With r2SCAN meta-GGA, we obtain for Hg3Pt3La2 (Amm2) a distance from Pt to its farthest first-shell neighbor of 3.140 Å.
With r2SCAN meta-GGA, we obtain for Pt3Ti2 (Cmcm) a distance from Pt to its farthest first-shell neighbor of 3.075 Å.
With r2SCAN meta-GGA, we obtain for PtSi4 (Ccce) (at p = 7.5 GPa) a distance from Pt to its farthest first-shell neighbor of 2.476 Å and a volume strain εV of -4.574 %.
With r2SCAN meta-GGA, we obtain for Au2PtLa (C2/c) (under uniaxial strain of +1.6% in the [100] direction) a distance from Pt to its farthest first-shell neighbor of 3.164 Å and a mean transverse strain ε_trans of -0.603 %.
Calculations on Ni3Co4Pt (Pmm2) (biaxially strained by +2% in the (010) plane) with DFT (PBEsol) yield a distance from Pt to its farthest first-shell neighbor of 2.644 Å and a strain component in the direction normal to (010) of -2.478 %.
With r2SCAN meta-GGA, we obtain for IrPtGeSi (Pm) (biaxially strained by -0.75% in the (010) plane) a distance from Pt to its farthest first-shell neighbor of 3.029 Å and a strain component in the direction normal to (010) of 0.722 %.
Calculations on PtBiSe (Pmn21) with r2SCAN meta-GGA yield a distance from Pt to its farthest first-shell neighbor of 2.746 Å.
With r2SCAN meta-GGA, we obtain for Ni4PdCoPt2Si4 (Amm2) (biaxially strained by -0.5% in the (001) plane) a distance from Pt to its farthest first-shell neighbor of 2.971 Å and a strain component in the direction normal to (001) of 0.453 %.
With r2SCAN meta-GGA, we obtain for PtNiCo2W2Ti2 (Cmmm) a distance from Pt to its farthest first-shell neighbor of 2.801 Å.
With r2SCAN meta-GGA, we obtain for Zr3Pt2Si4 (C2/m) (-0.75% biaxial strain in the (010) plane) a distance from Pt to its farthest first-shell neighbor of 2.596 Å and a strain component in the direction normal to (010) of 0.739 %.
Calculations on MnPt2Al (Cmmm) with DFT (PBEsol) (remark: not the ground state) yield a distance from Pt to its farthest first-shell neighbor of 2.843 Å.
With DFT (PBEsol), we obtain for Ni4Pt7 (P-1) a distance from Pt to its farthest first-shell neighbor of 2.752 Å.
With r2SCAN+rVV10, we obtain for PtSn2TiS8 (Cm) (at p = 2 GPa) a distance from Pt to its farthest first-shell neighbor of 2.392 Å and a volume strain εV of -5.321 %.
Calculations on PtNi (P2/m) (under uniaxial strain of +3% in the [001] direction) with DFT (PBEsol) yield a distance from Pt to its farthest first-shell neighbor of 2.795 Å and a mean transverse strain ε_trans of -0.863 %.
With DFT (PBEsol), we obtain for Fe5Co5PtNi (Imm2) (+1% biaxial strain in the (001) plane) a distance from Pt to its farthest first-shell neighbor of 2.941 Å and a strain component in the direction normal to (001) of -1.637 %.
Calculations on Nb2PtPd3 (Pmm2) with r2SCAN meta-GGA yield a distance from Pt to its farthest first-shell neighbor of 2.831 Å.
With r2SCAN meta-GGA, we obtain for CuPtF4 (Immm) (under uniaxial strain of +3% in the [100] direction) a distance from Pt to its farthest first-shell neighbor of 1.988 Å and a mean transverse strain ε_trans of -0.640 %.
With r2SCAN meta-GGA, we obtain for PtIr3Nb4 (P2/m) (at p = 2.5 GPa) a distance from Pt to its farthest first-shell neighbor of 2.844 Å and a volume strain εV of -0.913 %.
With r2SCAN meta-GGA, we obtain for Pt2K4Te3Se (Cm) (biaxially strained by -0.8% in the (100) plane) a distance from Pt to its farthest first-shell neighbor of 2.651 Å and a strain component in the direction normal to (100) of 0.600 %.
Calculations on PtSnZrSe3Te3 (Cm) (biaxially strained by +0.8% in the (100) plane) with r2SCAN+D3(BJ) yield a distance from Pt to its farthest first-shell neighbor of 2.680 Å and a strain component in the direction normal to (100) of -0.999 %.
Calculations on PtZn7 (Fm-3m) (+1.5% biaxial strain in the (110) plane) with r2SCAN meta-GGA yield a distance from Pt to its farthest first-shell neighbor of 2.747 Å.
Calculations on Ni6PdPt2Fe3 (Pmm2) (at p = 7.5 GPa) with DFT (PBEsol) yield a distance from Pt to its farthest first-shell neighbor of 2.644 Å and a volume strain εV of -3.053 %.
With DFT (PBEsol), we obtain for NiPt5Fe6 (Immm) a distance from Pt to its farthest first-shell neighbor of 2.728 Å.
Calculations on AgAuPt7Pd2 (Cm) (biaxially strained by -0.5% in the (010) plane) with r2SCAN meta-GGA yield a distance from Pt to its farthest first-shell neighbor of 2.932 Å and a strain component in the direction normal to (010) of 0.784 %.
With r2SCAN meta-GGA, we obtain for PdCoPt6Fe8 (P-1) (at p = 20 GPa) a distance from Pt to its farthest first-shell neighbor of 2.738 Å and a volume strain εV of -7.709 %.
With r2SCAN+D3(BJ), we obtain for C10H8Cl2F2N2Pt (P-1) (at p = 0.5 GPa) a distance from Pt to its farthest first-shell neighbor of 2.008 Å and a volume strain εV of -3.637 %.
With r2SCAN meta-GGA, we obtain for Co3Pt2PdNi2 (Pmmm) (+2.4% uniaxial strain along [001]) a distance from Pt to its farthest first-shell neighbor of 2.725 Å and a mean transverse strain ε_trans of -0.792 %.
Calculations on Pt3TeSe3S2 (Cm) (biaxially strained by -4.5% in the (010) plane) with DFT (PBEsol) yield a distance from Pt to its farthest first-shell neighbor of 2.610 Å and a strain component in the direction normal to (010) of 2.477 %.
Calculations on Fe2Pt2Ni3 (Cmmm) (+1% uniaxial strain along [100]) with DFT (PBEsol) yield a distance from Pt to its farthest first-shell neighbor of 2.754 Å and a mean transverse strain ε_trans of -0.304 %.
Calculations on Pt2S3Te (P-1) (at 0.5 GPa) with DFT (PBEsol) yield a distance from Pt to its farthest first-shell neighbor of 2.634 Å and a volume strain εV of -2.011 %.
Calculations on Pt2B (Pnnm) (at p = 4 GPa) with r2SCAN meta-GGA yield a distance from Pt to its farthest first-shell neighbor of 2.162 Å and a volume strain εV of -1.572 %.
Calculations on Ni3Pt4W2 (C2/m) (under uniaxial strain of -2.4% in the [100] direction) with r2SCAN meta-GGA yield a distance from Pt to its farthest first-shell neighbor of 2.760 Å and a mean transverse strain ε_trans of 0.857 %.